First-principles data

C12H12Cl4AuN2 (P-1), at 1 GPa by DFT (LDA) → electronic density of states near the Fermi level (within about 0.4 eV) 0.115 states/eV per atom
Pt<sub>3</sub>AuSn<sub>8</sub> (#148), 1.5 GPa by mBEEF → electronic density of states near the Fermi level (within about 0.4 eV) 0.473 states/eV per atom
ordered FeCoSi<sub>0.25</sub>Ge<sub>0.75</sub> (#6) by HSE12s (remark: doubtful: the cells may be in different spin or electronic states, so their differences needn't come from the stated change) → electronic density of states near the Fermi level (within about 0.4 eV) 0.254 states/eV per atom, spin polarisation near the Fermi level -18.23 %
Cu2CdSnTe4 (Aem2) by r2SCAN+SOC → electronic density of states near the Fermi level (within about 0.4 eV) 0.288 states/eV per atom
Ru<sub>2</sub>Ni (#62), fixed Co<sub>2</sub>Ni cell by vdW-DF2 → electronic density of states near the Fermi level (within about 0.4 eV) 0.953 states/eV per atom
CoPt<sub>2</sub>Ni<sub>8</sub> (#12), (010) plane strained biaxially by +1% by DFT-PBEsol → electronic density of states near the Fermi level (within about 0.4 eV) 1.387 states/eV per atom, spin polarisation near the Fermi level -58.20 %, max. atomic spin moment m<sub>s</sub> 1.887 Bohr magnetons, energy difference ΔE with respect to the unstrained lattice 1.860 meV atom⁻¹, average in-plane stress (tensile positive) 2.495 GPa
HfPt<sub>6</sub>Al (#38) by DFT (LDA) → electronic density of states near the Fermi level (within about 0.4 eV) 0.464 states/eV per atom
Ti<sub>2</sub>Al<sub>3</sub>Co<sub>3</sub> (#166) by BEEF-vdW (remark: doubtful: the average over energy may be far from the value at the Fermi level itself, and can even change the other way) → electronic density of states near the Fermi level (within about 0.4 eV) 0.791 states/eV per atom
orthorhombic CaVO<sub>3</sub>, 8 GPa by SOGGA → electronic density of states near the Fermi level (within about 0.4 eV) 0.371 states/eV per atom, spin polarisation near the Fermi level 13.48 %, max. atomic spin moment m<sub>s</sub> 0.238 Bohr magnetons
BaTa4C6 (P4/mmm), on the lattice of BaTa4O6 by DFT-r2SCAN → electronic density of states near the Fermi level (within about 0.4 eV) 0.496 states/eV per atom
Y<sub>6</sub>As<sub>2</sub>P<sub>3</sub>Te (#12), fixed La<sub>6</sub>As<sub>2</sub>P<sub>3</sub>Te cell by DFT-r2SCAN → electronic density of states near the Fermi level (within about 0.4 eV) 0.244 states/eV per atom, G<sub>Hill</sub> 34.40 GPa, isotropic Young's modulus in the Voigt–Reuss–Hill (VRH) scheme 77.27 GPa, ν (Hill average) 0.123, polycrystalline longitudinal elastic wave velocity v<sub>l</sub> 4.345 km s⁻¹, polycrystalline transverse sound velocity 2.848 km s⁻¹
mu-Ta<sub>7</sub>Co<sub>6</sub>, (0001) plane strained biaxially by +1% by MVS → electronic density of states near the Fermi level (within about 0.4 eV) 1.027 states/eV per atom
Ruddlesden–Popper Sr<sub>3</sub>V<sub>2</sub>O<sub>7</sub>, uniaxially strained by +3.6% along [100] by WC → electronic density of states near the Fermi level (within about 0.4 eV) 0.381 states/eV per atom, spin polarisation near the Fermi level 36.37 %, max. atomic spin moment m<sub>s</sub> 0.581 Bohr magnetons
Mn<sub>3</sub>Co<sub>4</sub>Al (#69) by DFT-PBEsol → electronic density of states near the Fermi level (within about 0.4 eV) 0.685 states/eV per atom, spin polarisation near the Fermi level 76.79 %, max. atomic spin moment m<sub>s</sub> 2.797 Bohr magnetons
Sr<sub>2</sub>W<sub>3</sub>O<sub>8</sub> (#12) by DFT-PBEsol (remark: doubtful: a missing or small moment may come from starting with too little spin, or none) → electronic density of states near the Fermi level (within about 0.4 eV) 0.138 states/eV per atom
C<sub>10</sub>H<sub>6</sub>Br<sub>2</sub>AgI<sub>4</sub>N<sub>2</sub> (#2), 3 GPa by HSE06+D3(BJ) (remark: doubtful: the average over energy may be far from the value at the Fermi level itself, and can even change the other way) → electronic density of states near the Fermi level (within about 0.4 eV) 0.114 states/eV per atom